DFT-r2SCAN predicts that Zn2(SeO3)F2 (Pnma) has a bulk modulus of 81 GPa.
DFT-r2SCAN gives antiperovskite Sc3SnC a bulk modulus of 108 GPa.
DFT-r2SCAN predicts that LaNi2GaGe (P4/nmm) has a bulk modulus of 116 GPa.
DFT-r2SCAN gives hexagonal Ca4CuP3 (No. 194) a bulk modulus of 52 GPa.
DFT-r2SCAN gives tetragonal Sc2MgPd (No. 123) a bulk modulus of 69 GPa.
DFT-r2SCAN predicts that tetragonal Sc2TiAs3 (No. 139) has a bulk modulus of 99 GPa.
r²SCAN+rVV10 predicts that monoclinic Sr3Mg2As4 (No. 12) has a bulk modulus of 49 GPa.
DFT-r2SCAN gives orthorhombic InB3O6 (No. 72) a bulk modulus of 162 GPa.
DFT-r2SCAN predicts that hexagonal ordered Zr0.5Ti0.5Sb0.5As0.5 (No. 186) has a bulk modulus of 112 GPa.
r²SCAN+U predicts that ZnCr2TiO6 (R3) has a bulk modulus of 213 GPa.
r²SCAN+rVV10 predicts that monoclinic FePdSe4 (No. 12) has a bulk modulus of 53 GPa.
DFT-r2SCAN predicts that orthorhombic Mg3Se2S (No. 71) has a bulk modulus of 70 GPa.